Calculated properties

Within r²SCAN with the RPA's correction, a neutral Zn vacancy in Ti2ZnN in Cmcm is found to have a Zn vacancy formation energy with RPA correction of 2.19 eV.